Computed values

formula; space group; system; functional; remark; result
Si vacancy with added 4 H near the interface of SiO2 on the polar faces of 4H-SiC; -; 0.7 Å into the 4H-SiC from interface 1, the Si face, (0001), of 4H-SiC against SiO2; HSE; "one site in one model; the defect moves or rebonds away from this site; its depth differs with its charge; this method missed its lab check"; C-13 isotropic hyperfine constant (A_iso) on the maximum-spin atom, charge state +3 94.5 MHz
Ga-Zn-O in the amorphous phase (Ga:Zn at. ratio 5:1); -; "O atom (bonded to 3 Ga; 3.42 Å from the defect) at an O vacancy holding one H (charge -1; as H on metal; the missing O was bonded to 3 Ga; nearest metals Ga at 1.8 Å, Ga at 1.8 Å, Ga at 1.9 Å, Zn at 3.6 Å and Ga at 3.6 Å)"; HSE06 on r²SCAN geometries; "such values missed their lab check; a learned potential made the glass; metals trap two of the electrons"; ¹⁷O quadrupole coupling C_Q (eQV_zz/h) 5.99 MHz
interstitial hydrogen near the interface between HfO2 and Si(001); -; 0.5 Å into the Si from interface 2, the lower (001) face of Si against HfO2, bonded to 1 O at charge +1, bonded to 2 Hf at charge -1; TASK; "one site in one model; one charge is only metastable; its depth differs with its charge; the same calculation in HSE06 missed its lab check"; "+1/0 trap level above the silicon valence band edge 1.92 eV; 0/-1 trap level above the silicon valence band edge -0.41 eV"
amorphous Ga-Zn oxide (Ga:Zn = 1:2); -; Zn atom (bonded to 4 O at 1.91 to 2.08 Å), defect-free, quenched sample 5; r²SCAN; "such values missed their lab check; a learned potential made the glass"; "⁶⁷Zn quadrupolar coupling constant C_Q 21.4 MHz; EFG asymmetry parameter η 0.39"
β-Si3N4(0001) with 6.0 NH2/nm² and 6.0 NH/nm²; -; "band of the rock of NH2 bonded to Si (mixed with the bend of CH bonded to two C and Ru; 2 modes per cell) at the reacting site after the step N-H* + Ru(EtCp)(dmpd) → N-Ru(EtCp)* + Hdmpd (dmpd = 2,4-dimethylpentadienyl), 1.5 nm² cell"; GGA-PBEsol; "such values missed their lab check in r2SCAN+rVV10; the product may have lower forms"; ω_harm (intensity-weighted mean) 894 cm⁻¹
bare, unpassivated (001) surface of the C54 polymorph of TiSi2; -; "surface Si atom (bonded to 2 Si and 3 Ti, and to O of the adsorbate; 0.1 Å below the adsorbate-free surface's top heavy atom) beside reacted W(CO)6 (split into C6O5W (on Si and Ti) and O (on Si and Ti)), coverage 0.64 per nm²"; r²SCAN ΔSCF on r²SCAN+rVV10 geometries; "its lab check passed, but had no case like this; the thin slab distorts; the surface is metastable, as it has a lower form; other products may be lower"; "Si 2p3/2 binding energy (referenced to the Fermi level, calibrated to one measured line) 99.80 eV; XPS chemical shift of Si 2p3/2 from the substrate component 0.83 eV; initial-state term of ΔE_B(Si 2p3/2) relative to the substrate line 0.84 eV; relaxation contribution to the Si 2p3/2 chemical shift with respect to the substrate peak -0.01 eV"
monoclinic zirconia; -; Sn replacing Zr, net spin 1 μB at charge +1 and 0 μB at charge 0; HISS; such values missed their lab check; vertical optical emission energy, conduction band to defect, charge +1 before capture 3.93 eV
cuprite cuprous oxide; -; Zn–Na defect pair (Zn(Cu)–Na(Cu)), in its lowest form at each charge; r²SCAN; not checked against measurements; "Ω_rel for q = +1 with E_F at the valence-band maximum 9.4 Å³; ΔV_rel (q = +1, E_F = E_C) 12.3 Å³; lowest (most negative or least positive) strain derivative of the formation energy among defect orientations, (001) biaxial tension, charge state +1, Fermi level at the valence band maximum -22 meV/%; largest (most positive) strain derivative of the formation energy among defect orientations, (001) biaxial tension, charge state +1, Fermi level at the valence band maximum -13 meV/%; dE_f/dε for uniaxial stress ∥ [110] (ε > 0 in tension, q = +1, E_F = E_VBM, min. over orientations) -19 meV/%; upper limit over orientations of the formation energy vs. tensile strain slope, uniaxial stress along [110], charge +1, Fermi energy at the valence band edge 13 meV/%"
amorphous SiO2 with 4.1 F per nm²; -; etch step (*O)3SiF + CHF3(g) → (*O)2SiF2 + *OCHF2 (CHF3 breaking the Si-O back bond), at the Si that starts bonded to F at 1.56, O at 1.61, O at 1.62 and O at 1.64 Å, whose 1.64 Å bond breaks, 1.45 nm² cell; HSE06-D3(BJ)//r²SCAN+rVV10; "one edge is a state of the slab's back; one patch of a glass that a learned potential made; one site of one small amorphous model; the surface is metastable, as it has a lower form"; "theoretical initial thin-slab band gap including surface states 7.63 eV; E_HOMO (slab, before reaction, vs. vacuum) -9.82 eV; lowest unoccupied level of the slab relative to the vacuum level before reaction -2.19 eV; theoretical transition-state bandgap of the thin slab with surface states 3.71 eV; theoretical energy gap E_g of the thin slab with its surface states after reaction, before product desorption 7.74 eV"
CH3N(CH3)CH2CHNCH2(ads) → CH3N(CH3)CH2CHNCH(ads) + H(ads) on Al-terminated NiAl(100); -; -; harmonic transition-state theory on optB88-vdW//rev-vdW-DF2; the same calculation in rev-vdW-DF2 missed its lab check on barriers; "log10(k_1/s⁻¹), forward step, T = 200 °C 9.6; log10(k_1/s⁻¹), forward step, T = 300 °C 10.2; log10(k_1/s⁻¹), forward step, T = 400 °C 10.6; log10 k_b (s⁻¹ per site, unit coverages) at 300 °C 7.7"
α-alumina; R-3c, no. 167; H–Hf defect pair (H(i)–Hf(Al)), in its lowest form at each charge; DD-r²SCAN; "the pair may not be bound; not checked against measurements"; "lowest principal value of the defect elastic dipole, q = +2, Fermi energy at the valence-band maximum (expansion positive) 14.8 eV; elastic dipole P_mid (intermediate eigenvalue, positive for outward expansion of the crystal), charge +2, E_F = VBM 22.3 eV; largest eigenvalue of the defect force-dipole tensor at charge +2, with the Fermi level at the valence band edge (positive when the defect expands the lattice) 44.8 eV"
Si-Br hydrolysis of Si(SiH3)3-Br by H2O (halogen-etched Si cluster model, aqueous); -; 4 further explicit waters, in pure water, associative path; ωB97M-V/C-PCM//B3LYP-D4; "this method missed its lab check; the change with temperature is unreliable; rough, as its top isn't a saddle"; "log10 of the Eyring rate constant per bond (s⁻¹) in pure water at 80 °C 5.2; log10 of the Eyring rate constant per bond (s⁻¹) in pure water at 160 °C 5.2"
amorphous Ga-Zn oxide (Ga:Zn = 1:5); -; Zn atom (bonded to 4 O at 1.95 to 2.07 Å), defect-free, quenched sample 6; HSE06 on r²SCAN geometries; "such values missed their lab check; a learned potential made the glass"; ⁶⁷Zn quadrupolar coupling constant C_Q 17.1 MHz
zinc-blende gallium arsenide; F-43m, no. 216; Mn replacing Ga, charge 0, spin 2, about C3v symmetry, nucleus: Ga with 4 As at 2.44 to 2.46 Å, 4.01 Å from the atom with the most spin, mean of 3 alike; DD-PBE0 on HSE06 geometries; -; Voronoi atomic spin population ρ 0.009 electrons
atomic nitrogen adsorbed on the Co–Si-terminated (100) surface of CoSi; -; the most weakly bound atom of an adsorbed layer of 10.3 N atoms/nm² (8 per cell), with the others left on the surface, most stable site; rev-vdW-DF2; metastable, as a structure with another adatom moved lies over 1 eV lower; "z(N) − z(top atoms of clean surface) 1.04 Å; d_min(N–Si) 1.74 Å; d_min(N–Co) 2.04 Å; r(N···N) to the closest other N in the layer 2.59 Å; Bader charge on N -1.70 e"
the gas-phase ion-pair formation e⁻ + ZrF4(C2H4) → ZrF4⁻ + C2H4⁺ + e⁻; -; -; CCSD(T)//ωB97X-D3(BJ); not checked against measurements; thermochemical threshold at 0 K 10.23 eV
interstitial Si near the interface of SiO2 on Si(001) (model 3); -; 2.3 Å into the amorphous SiO2 from interface 1, bonded to 2 O + 2 Si at charge +2, bonded to 3 Si at charge -2; r²SCAN; "one site in one model; one charge is only metastable; its depth differs with its charge; the same calculation in HSE06 missed its lab check"; -1/-2 trap level above the silicon valence band edge 1.93 eV
a single Pb adatom on Ru(0001); -; -; r²SCAN+rVV10; "this method missed its lab check on barriers; the program warned about an electronic state"; lowest hopping diffusion barrier 0.054 eV
polar orthorhombic (Pca21) HfO2 with La on 6.25% of the cation sites and compensating vacancies on 1.56% of the O sites, with the dopants filling adjacent cation planes in turn, normal to the polar phase's c axis; -; stress-free, Hf30La2O63 cell, single domain, axis 1 the long one and 3 along the polarization as counted from fluorite; r²SCAN; not checked against measurements; "C11 352 GPa; C22 383 GPa; C33 369 GPa; C23 124 GPa; C13 99 GPa; C12 138 GPa"
hafnium oxide (HfO2); Pca21, no. 29; Ti–C defect pair (Ti(Hf)–C(O)), charge +1, spin 1/2, on the O site with 3 Hf at a mean 2.10 Å, about C1 symmetry, nucleus: Ti with 6 O at 1.92 to 2.20 Å and 1 C at 1.94 Å, part of the defect, 1.94 Å from the atom with the most spin; PBEsol on HSE06 geometries; "transition-metal guests' couplings missed their lab check; this charge is never the stable one; the electron may be partly the host's own; the orbital term is left out, and may be large"; dipolar hyperfine constant T for ⁴⁷Ti (A∥ = a_iso + 2T) -4.18 MHz
rhombohedral bismuth selenide; -; Hf replacing Bi, with the pure elements as reservoirs; r²SCAN+rVV10 with HSE06 band edges; not checked against measurements; "formation energy ΔE_f with the Fermi level at the center of the bandgap -3.06 eV; preferred defect charge q with the electron chemical potential at mid-gap 1 e"
P–O bond cleavage in PO(OH)2-OSi(OH)3 (a cluster model of phosphosilicate glass) by HF in aqueous solution; -; 3 further explicit waters, etchant at 1 mol/L, associative path; ωB97M-V/SMD//B3LYP-D4; this method missed its lab check; "gas-phase ΔE_el part of the activation Gibbs energy at 25 °C 87.6 kJ/mol; solvation part of ΔG_act (continuum model, T = 25 °C) 19.6 kJ/mol; zero-point correction to the Gibbs free energy barrier at 25 °C 6.3 kJ/mol; ΔH‡_thermal (25 °C, excl. ZPE) -4.4 kJ/mol; entropic component of the activation free energy (−TΔS, 25 °C) 10.3 kJ/mol"
a shorted capacitor of wurtzite Al0.67Sc0.33N (0001) between Mo(110) electrodes; -; 8 cation planes thick, ordered alloy with zigzag chains of the rarer cation, bcc Mo strained to fit the film, abrupt single-domain model, with 1/3 N removed and 1/3 O added for each outermost cation at its top interface, at the top electrode; PBEsol on r²SCAN+rVV10 geometries; "the same calculation in r2SCAN+rVV10 missed its lab check; includes any change in the interface's bonding"; ΔΦ_B for electrons (P away from electrode − P toward electrode) 0.19 eV
SnO2 (P42/mnm) doped on the Sn site at an atomic ratio Te/(Te+Sn) of 4.17% (1.1×10²¹ cm⁻³); -; periodic array of neutral dopants, at the undoped r2SCAN lattice, no spin-orbit coupling; LAK on r²SCAN geometries; "not checked against measurements; one dopant per cell can't show mixed charge states"; number of free carriers per dopant atom in the host bands 0.00
magnesium oxide (MgO); Fm-3m, no. 225; Ti–Sc defect pair (Ti(Mg)–Sc(Mg)), charge +1, spin 1, about C2v symmetry, nucleus: O with 4 Mg at 2.07 to 2.16 Å, 1 Sc at 2.11 Å and 1 Ti at 2.15 Å, 2.15 Å from the atom with the most spin, mean of 2 alike; r²SCAN on HSE06 geometries; in a test radical the isotropic part was over 25% off the all-electron value; "isotropic ¹⁷O HFCC -0.73 MHz; axial component of the ¹⁷O hyperfine tensor, (A∥ − A_iso)/2 1.74 MHz"
wurtzite aluminum nitride; P63mc, no. 186; C–B defect pair (C(N)–B(Al)), charge +2, spin 1/2, about Cs symmetry, nucleus: Al with 4 N at 1.86 to 2.02 Å, 3.13 Å from the atom with the most spin, mean of 2 alike; HSE; the isotropic part lacks core polarization; "a_iso(²⁷Al) 33.7 MHz; ²⁷Al anisotropic hyperfine constant b (A∥ = a + 2b) 3.34 MHz"
Si22C22O33H66 model of organosilicate glass (SiCOH) with a methyl-to-silicon ratio of 1; -; reaction Si-O + CH3OH → Si-OCH3 + H-O of one molecule with one Si-O bond, at the bond with the lowest transition state found; r²SCAN on r²SCAN+rVV10 geometries; "barely checked against measurements; the glass is a bond-switching model; probably about 0.2 eV too low, to judge by coupled cluster on molecules"; E_act with respect to the molecule's most favorable state next to the bond 1.53 eV
isolated slab with 6 metal-atom layers built from bulk ferroelectric Pca21 ZrO2 in the (001) orientation; -; polar axis c, 1×2 cell, with 2 × (OH⁻ added on the positive face and H⁺ added on the negative face), doped with 1 Hf for Zr per 53 Å² cell, dopants in the outermost cation layer at the polarization's positive face; r²SCAN+rVV10; "not checked against measurements; sensitive to the arrangement of H; the k-mesh can miss a band edge"; "ionization energy at the positive polar face 6.86 eV; ionization potential of the negatively polarized surface 5.89 eV; EA of the positively polarized surface 2.70 eV; EA (negative polar face) 1.73 eV; theoretical E_g (counting any surface states) 4.2 eV"
atom of fluorine bound to the silicon-terminated (10-12) face of TaSi2 already covered with 2.6 SiCl units per square nanometer; -; 1.53 nm² cell; r²SCAN+rVV10//rev-vdW-DF2; the same calculation in rev-vdW-DF2 missed its lab check on clean surfaces; "E_ads (negative if bound) -4.98 eV; adsorption energy relative to that on the clean surface (positive = destabilized) -0.05 eV"
gaseous TiF(OH)3; -; name: fluorotrihydroxotitanium; binary-encounter-Bethe (BEB) theory on G0W0 levels//ωB97X-D3(BJ); not checked against measurements; "Maxwellian EII rate coefficient at kT_e = 2 eV 9.8e-17 m³/s; Maxwellian EII rate coefficient at kT_e = 3 eV 1.1e-15 m³/s; Maxwellian EII rate coefficient at kT_e = 5 eV 9.5e-15 m³/s; Maxwellian EII rate coefficient at kT_e = 10 eV 5.9e-14 m³/s"
Ge4 S1 Se3; P-1, no. 2; Er replacing Ge, an ordered alloy, on the 2i site with 1 S + 2 Se neighbours at a mean 2.53 Å; DD-RSH-CAM; -; "d_NN(Er–S) at q = +1 2.73 Å; displacement of Er from the lattice site in charge state +1 0.45 Å"
amorphous SiOₓ with x = 1.5 (modelled as Si44O66); -; reaction Si-Si + HCl → Si-Cl + H-Si of one molecule with one Si-Si bond, at one 2.3 Å bond picked for a low transition state, with the attacked Si bonded to 2 O and 2 Si, and the leaving Si to 3 O and 1 Si at angles of 107°, 108° and 116° to the bond; transition-state theory on r²SCAN+rVV10; "not checked against measurements; the glass is a bond-switching model; other bonds change too; no tunnelling or back reaction"; "base-10 logarithm of the ZPE-inclusive rate prefactor in s⁻¹ at 25 °C 13.2; log10 of the first-order rate constant in s⁻¹ at 400 °C for a molecule adjacent to the bond 4.3; common logarithm of the rate per bond in s⁻¹ at sorption equilibrium with 1 bar of gas at 400 °C 0.2; base-10 logarithm of the ZPE-inclusive rate prefactor in s⁻¹ at 400 °C 12.8; log10 of the first-order rate constant in s⁻¹ at 900 °C for a molecule adjacent to the bond 7.8; common logarithm of the rate per bond in s⁻¹ at sorption equilibrium with 1 bar of gas at 900 °C 2.6"